DFT results

La2Co2RhNi (space group C2/m, monoclinic) by r2SCAN (remark: doubtful: it relaxed to a cell whose proportions differ from the given one's by over 8%) → formation energy per atom -0.24 eV per atom